First-principles data

With r2SCAN+SOC, we obtain for a Sb substitutional on Sn in ZrPt6Sn [P4/mmm, #123] (1 in 4) (remark: doubtful: it includes the strain energy of another functional's geometry) an energy of substitution of 1.09 eV. With DFT (PBEsol), we obtain for a W substitutional on Sc in ScPtGa [P-62m, #189] (11.1% W) an electronic density of states near the Fermi level (within about 0.4 eV) of 0.535 states/eV per atom. With r2SCAN+D3(BJ), we obtain for a Lu substitutional on Hf in HfZr2S4Se2 [P3m1, #156] (1 in 4) (remark: doubtful) a net spin magnetic moment per cell of 0.332 μ_B and a highest spin moment of any atom of 0.028 μ_B. Calculations on an In substitutional on Ge in SnGe2As4 [P-42m, #111] (1 in 8) with hybrid DFT (HSE06) (remark: doubtful: it includes the strain energy of another functional's geometry) yield an energy of substitution of 0.23 eV. Calculations on LiCuAg2Cl4 [I-42m, #121] with GFN1-xTB (tight binding) yield a mean atomic volume of 22.9 Å^3/atom. Calculations on MgZnTi2O6 [R3] with PET-MAD-S 1.6+D3(BJ) (machine-learned potential) yield an elastic-constant Debye temperature T_D of 644.4 K. With PET-MAD-S 1.6 (machine-learned potential), we obtain for a neutral B interstitial in Pt5Pd [P4/mmm, #123] (24-atom cell, Pt-rich) an E_form of -0.83 eV. Calculations on Sc2Se3 [Pnma, #62] with DFT (r2SCAN) yield a mean atomic volume of 21.3 Å^3/atom. With hybrid DFT (HSE06), we obtain for a Li substitutional on Si in ZrPdSi [Pnma, #62] (1 in 8) a computed gap between the highest occupied and lowest unoccupied levels of 0.000 eV. With DFT (PBEsol), we obtain for an Ag substitutional on S in orthorhombic InS [Pnnm, #58] (1 in 16) a lattice constant a of 3.982 Å, a b-axis lattice constant of 11.14 Å, a lattice parameter c of 3.951 Å, an average nearest-neighbor distance at the 3-coordinate dopant site of 2.812 Å and a ΔV_atom/V_atom of -5.015 %. Calculations on Sn4Bi2P [R-3m, #166] with MACE-MPA-0 (machine-learned potential) (remark: without LO-TO splitting) yield a maximum zone-center phonon frequency (no LO-TO splitting) of 154 1/cm. With DFT (r2SCAN), we obtain for a P substitutional on S (next to 6 Y) in SrY2S3 [P-3m1, #164] (1 in 12) an electronic density of states near the Fermi level (within about 0.4 eV) of 0.285 states/eV per atom. With SevenNet-l3i5 (machine-learned potential), we obtain for Al2Te3(010) [Cc, #9] (12.7 Å film) a surface energy of 0.22 J m⁻². Calculations on a neutral H self-interstitial in gillardite (H6Cu3NiO6Cl2) (36-atom cell, from the pure elements) with DFT (r2SCAN) (remark: doubtful) yield an E_form of 0.25 eV. Calculations on PbSnSSe(10-10) [R-3m, #166] (3.6 Å film) with rMS-RPBEl yield an ionization energy of 4.53 eV. With MACE-MPA-0 (machine-learned potential), we obtain for Ta5Ru6Pt [Immm] a formation enthalpy of -0.41 eV per atom. With hybrid DFT (HSE06), we obtain for Co2NiGa3 [P-3m1, #164] a computed band gap of 0.00 eV. Calculations on Nb2PtGa3 [P63/mmc] with hybrid DFT (HSE06) yield an electronic density of states near the Fermi level (within about 0.4 eV) of 0.291 states/eV per atom. Calculations on P substituting for O in Ba2PtInO6 [Fm-3m] (1 in 24) with DFT (r2SCAN) yield an electronic density of states near the Fermi level (within about 0.4 eV) of 0.507 states/eV per atom. Calculations on Cu3S2Cl2 [I213, #199] with DFT (PBEsol) yield an electronic density of states near the Fermi level (within about 0.4 eV) of 0.810 states/eV per atom. Calculations on Rb2AgCl7(010) [C2/m, #12] (6.9 Å film) with DFT (r2SCAN) yield a surface energy of 0.14 J m⁻². Calculations on Y substituting for W in δ-WN [P-6m2] (1 in 18) with r2SCAN+rVV10 (remark: doubtful: the cells may differ in a second way, such as a distortion that only some of them made, so their differences needn't come from the stated change) yield an electronic density of states near the Fermi level (within about 0.4 eV) of 0.400 states/eV per atom. With hybrid DFT (HSE06), we obtain for Hf4SbAsP2 [P-6m2, #187] (remark: doubtful: it includes the strain energy of another functional's geometry) a formation enthalpy of -1.24 eV per atom. Calculations on a Sc substitutional on Hf (15-fold site) in Hf5AlSn2 [C2/c, #15] (1 in 20) with DFT (PBEsol) yield an electronic density of states near the Fermi level (within about 0.4 eV) of 0.854 states/eV per atom. With DFT (PBEsol), we obtain for CsMgTlCl6 [P312, #149] a mean atomic volume of 32.6 Å^3/atom. With hybrid DFT (HSE06), we obtain for Pb substituting for Sn (site 1 of 4) in Ba2Ga3Sn5 [C222] (1 in 15) an electronic density of states near the Fermi level (within about 0.4 eV) of 0.354 states/eV per atom. With DFT (r2SCAN), we obtain for an Y substitutional on Sr (12-fold site) in Sr3Zn2Sn2 [C2/m, #12] (1 in 15) an electronic density of states near the Fermi level (within about 0.4 eV) of 0.423 states/eV per atom. With DFT (r2SCAN), we obtain for Co6BSi2 [P-62m, #189] (remark: doubtful) a formation enthalpy of -0.25 eV per atom. With r2SCAN-L, we obtain for SnAsTe3 [P21/m, #11] (remark: doubtful: it includes the strain energy of another functional's geometry) a formation enthalpy of -0.06 eV per atom. Calculations on Y2ZnAl [Amm2, #38] with r2SCAN+SOC yield an electronic density of states near the Fermi level (within about 0.4 eV) of 0.882 states/eV per atom. Calculations on GdP5(001) [P21/m, #11] (5.2 Å film) with PBEsol+SOC (remark: doubtful: the cells may differ in a second way, such as a distortion that only some of them made, so their differences needn't come from the stated change) yield a computed band gap of 0.00 eV. Calculations on Y2Al3Si2(100) [C2/m, #12] (14.9 Å film) with DFT (r2SCAN) yield a surface energy of 1.30 J m⁻².